DFT results

GGA-PBEsol run on AlMo2Rh (Cmmm, no. 65) finished: formation energy = -0.19 eV per atom
LDA run on AgLaPbSeTe2 (Cmcm, no. 63) (remark: doubtful: it includes the strain energy of another functional's geometry) finished: formation energy = -0.81 eV per atom